DFT results

formula & space group & method & bulk modulus [GPa] \\
\hline
HgZn3STe3 & P3m1 & GAM & 35 \\